clean Si(001)-(2×1) under −3.0% biaxial strain, reaction SiH3CH3(g) → SiH2CH3* + H* (dissociative adsorption) at the two atoms of one dimer (bare Si and bare Si), 2.22 nm² cell by transition-state theory on rev-vdW-DF2//r²SCAN+rVV10 (remark: r2SCAN+rVV10 missed its lab check on barriers) → base-10 logarithm of the rate constant (s⁻¹) at 800 °C, with the adsorbed state as the initial state 10.6, base-10 logarithm of the rate constant (s⁻¹) at 1000 °C, with the adsorbed state as the initial state 10.8
hydroxylated (101) surface of α-cristobalite SiO2, 4.9 OH nm⁻², all single silanols, reaction O-SiH2(NHtBu)* + NH3 → O-SiH2(NH2)* + tBuNH2 (co-reactant's ligand exchange; following O-H* + SiH2(NHtBu)2 → O-SiH2(NHtBu)* + tBuNH2; the grafted Si is bonded to one O of the surface), 1.63 nm² cell by transition-state theory on ωB97M-V//r²SCAN+rVV10 with a CCSD(T) cluster correction (remark: r2SCAN+rVV10 missed its lab check on barriers; a higher saddle may lie on the way; a lower path may exist; the products lie above the transition state) → base-10 logarithm of the rate constant (s⁻¹) at 300 °C, with the adsorbed state as the initial state 3.2, base-10 logarithm of the rate constant (s⁻¹) at 400 °C, with the adsorbed state as the initial state 4.4
hydroxylated wurtzite ZnO(0001) (5.6 bridging OH nm⁻²), reaction O-H* + Hf(NMe2)4 → O-Hf(NMe2)3* + HNMe2 (first ligand exchange), 1.08 nm² cell by transition-state theory on r²SCAN+rVV10 (remark: this method missed its lab check on barriers; the polar slab has an unscreened field) → base-10 logarithm of the rate constant (s⁻¹) at 100 °C, with the adsorbed state as the initial state 11.3, base-10 logarithm of the rate constant (s⁻¹) at 200 °C, with the adsorbed state as the initial state 11.6, base-10 logarithm of the rate constant (s⁻¹) at 300 °C, with the adsorbed state as the initial state 11.8, base-10 logarithm of the rate constant (s⁻¹) at 400 °C, with the adsorbed state as the initial state 11.9
H-terminated Si(001)-(2×1) except at the reaction site, reaction SiH2CH3* + H* → SiH2* + CH4(g) (elimination from an adsorbed fragment; the group's CH3 leaves with the other site's H) at neighbouring atoms of two dimers in one row (Ge-SiH2CH3 and Ge-H), 2.36 nm² cell by transition-state theory on r²SCAN+rVV10 (remark: not checked against measurements) → log10 of the rate coefficient for crossing the barrier, in s⁻¹, at 400 °C -6.0, log10 of the rate coefficient for crossing the barrier, in s⁻¹, at 600 °C -1.7, log10 of the rate coefficient for crossing the barrier, in s⁻¹, at 800 °C 1.0, log10 of the rate coefficient for crossing the barrier, in s⁻¹, at 1000 °C 2.8
bare W(110), reaction W(CO)6 → W(CO)5* + CO* (dissociative adsorption), 1.13 nm² cell by transition-state theory on RPBE//r²SCAN+rVV10 (remark: r2SCAN+rVV10 missed its lab check on barriers; a barrierless path may exist; a higher saddle may lie on the way; a lower path may exist; the saddle covers only a later part of the step) → lg(k/s⁻¹), path start → TS, at 100 °C 9.3, lg(k/s⁻¹), path start → TS, at 200 °C 10.1, lg(k/s⁻¹), path start → TS, at 300 °C 10.5, lg(k/s⁻¹), path start → TS, at 400 °C 10.9
β-Si3N4(0001) surface with 6.0 NH2/nm² and 6.0 NH/nm², reaction N-H* + WF6 → N-WF5* + HF (first ligand exchange), 1.50 nm² cell by transition-state theory on rev-vdW-DF2//r²SCAN+rVV10 (remark: r2SCAN+rVV10 missed its lab check on barriers; other bonds change too) → base-10 logarithm of the rate constant (s⁻¹) at 300 °C, with the adsorbed state as the initial state 5.7, base-10 logarithm of the rate constant (s⁻¹) at 400 °C, with the adsorbed state as the initial state 6.9
clean Si(001)-(2×1) under −3.0% biaxial strain, reaction C (adatom) + Si (top layer) → C (top layer) + Si (adatom) (an adatom's exchange into the top layer), 2.22 nm² cell by transition-state theory on HSE06-D3(BJ)//r²SCAN+rVV10 (remark: not checked against measurements) → log10 of the rate coefficient for crossing the barrier, in s⁻¹, at 400 °C 5.1, log10 of the rate coefficient for crossing the barrier, in s⁻¹, at 600 °C 6.9, log10 of the rate coefficient for crossing the barrier, in s⁻¹, at 800 °C 8.1, log10 of the rate coefficient for crossing the barrier, in s⁻¹, at 1000 °C 8.9
germanium (100) surface in the 2×1 reconstruction with one hydrogen atom at each end of every dimer, etch step (*Ge)2(*GeH)GeH + HF(g) + H2O(g) → (*Ge)(*GeH)GeHF + *GeH + H2O(g) (HF breaking the Ge-Ge back bond, with H2O as the proton's relay), 1.28 nm² cell by transition-state theory on HSE06-D3(BJ)//r²SCAN+rVV10 (remark: r2SCAN+rVV10 missed its lab check on barriers) → log10 of the forward rate constant (s⁻¹) at 25 °C, starting from the adsorbed reactant -19.1, log10 of the forward rate constant (s⁻¹) at 250 °C, starting from the adsorbed reactant -5.8, log10 of the forward rate constant (s⁻¹) at 600 °C, starting from the adsorbed reactant 1.2